DFT results

According to CCSD(T)//ωB97X-D3(BJ), the gas-phase dissociative ionization e⁻ + MeNHNH2 → NH2NHCH2 + H⁺ + 2 e⁻ (parent molecule: methylhydrazine) has a thermochemical threshold energy at 0 K of 17.54 eV.
At the PBE0-D3(BJ)//ωB97X-D3(BJ) level, the gas-phase dissociative ionization e⁻ + Ru(EtCp)(CO) → Ru(EtCp)⁺ + CO + 2 e⁻ (remark: not checked against measurements) shows a thermochemical threshold energy at 0 K of 8.07 eV.
According to r2SCAN-D4//ωB97X-D3(BJ), the gas-phase dissociative ionization e⁻ + SH(NMe2) → SH + NMe2⁺ + 2 e⁻ (remark: not checked against measurements; a ground state's spin is unsure; the ion is taken intact, though it has a lower isomer) has a thermochemical threshold energy at 0 K of 10.88 eV.
At the PBE0-D3(BJ)//ωB97X-D3(BJ) level, the gas-phase dissociative ionization e⁻ + Mo(EtCp)(CO)2 → Mo(EtCp)(CO) + CO⁺ + 2 e⁻ (remark: not checked against measurements) shows a thermochemical threshold energy at 0 K of 16.19 eV.
At the r2SCAN-D4//ωB97X-D3(BJ) level, the gas-phase dissociative ionization e⁻ + Mo(NtBu)2(NMe2)2 → Mo(NtBu)2(NMe2) + NMe2⁺ + 2 e⁻ (remark: not checked against measurements; a ground state's spin is unsure; the ion is taken intact, though it has a lower isomer) shows a thermochemical threshold energy at 0 K of 11.67 eV.
According to B2GP-PLYP-D3(BJ)//ωB97X-D3(BJ), the gas-phase dissociative ionization e⁻ + Mo(CO)(NO) → Mo(CO)⁺ + NO + 2 e⁻ (remark: not checked against measurements; a ground state's spin is unsure; spin-contaminated) has a thermochemical threshold energy at 0 K of 9.06 eV.
According to r2SCAN-D4//ωB97X-D3(BJ), the gas-phase dissociative electron attachment e⁻ + C6F12O → (CF3)2CFCO⁻ (as loosely held pieces) + C2F5 (parent molecule: perfluoro(2-methyl-3-pentanone)) (remark: not checked against measurements) has a thermochemical threshold energy at 0 K of 0.73 eV.
At the r2SCAN-D4//ωB97X-D3(BJ) level, the gas-phase dissociative ionization e⁻ + Ge(NH2)2 → Ge(NH2) + NH2⁺ + 2 e⁻ (remark: not checked against measurements) shows a thermochemical threshold energy at 0 K of 14.53 eV.
At the CCSD(T)//ωB97X-D3(BJ) level, the HfCl₂⁻ + O dissociation channel of electron attachment to an isolated HfOCl₂ molecule (remark: not checked against measurements) shows a thermochemical threshold energy at 0 K of 5.90 eV.
According to ωB97M-V//ωB97X-D3(BJ), the gas-phase DEA reaction TaCl₄(NC₄H₈) + e⁻ → TaCl₃(NC₄H₈) + Cl⁻ (ligand: pyrrolidino) (remark: not checked against measurements) has a thermochemical threshold energy at 0 K of 0.25 eV.
According to B2GP-PLYP-D3(BJ)//ωB97X-D3(BJ), the process CH₃Cl(g) + e⁻ → CH₃(g) + Cl⁺(g) + 2e⁻ (remark: this method's mean absolute error is over its lab check's limit) has a thermochemical threshold energy at 0 K of 16.32 eV.
At the r2SCAN-D4//ωB97X-D3(BJ) level, the gas-phase electron–TaCl₅(OH₂) collision process yielding the TaCl₄(OH₂)⁺ fragment ion, a neutral Cl atom and 2 free electrons (remark: not checked against measurements) shows a thermochemical threshold energy at 0 K of 10.49 eV.
According to ωB97M-V//ωB97X-D3(BJ), the gas-phase dissociative ionization e⁻ + Mo(NtBu)Br → MoBr + NtBu⁺ (rearranged) + 2 e⁻ (remark: not checked against measurements) has a thermochemical threshold energy at 0 K of 10.44 eV.
According to CCSD(T)//ωB97X-D3(BJ), the gas-phase dissociative ionization e⁻ + GeH2F → GeHF⁺ + H + 2 e⁻ (remark: not checked against measurements) has a thermochemical threshold energy at 0 K of 11.65 eV.
At the r2SCAN-D4//ωB97X-D3(BJ) level, the gas-phase ion-pair formation e⁻ + SnMe3(SiH3) → SnMe2(SiH3)⁺ + CH3⁻ + e⁻ (remark: not checked against measurements) shows a thermochemical threshold energy at 0 K of 9.27 eV.
At the PBE0-D3(BJ)//ωB97X-D3(BJ) level, the gas-phase DEA reaction SiHBr₂I + e⁻ → SiHBrI + Br⁻ (remark: not checked against measurements) shows a thermochemical threshold energy at 0 K of 0.48 eV.